Calculated properties

HSE06 run on K2MgHfS4 [P2/m] finished: calculated min. direct gap = 2.31 eV
HSEsol run on BaSrO2 [P63/mmc] finished: calculated min. direct gap = 4.28 eV, calculated density = 5.89 g cm⁻³, ΔE vs. competing phases = 12 meV/atom